Calculated properties

Within DFT-PBEsol, Be2TaVP2 [P-6m2] is found to have a crystal density of 7.499 g/cm³, an average nearest-neighbor distance of 2.229 Å, a lattice parameter a of 3.549 Å, a cell length c of 6.331 Å and a ⟨dNN⟩ (P site, 3-fold coordination) of 2.049 Å.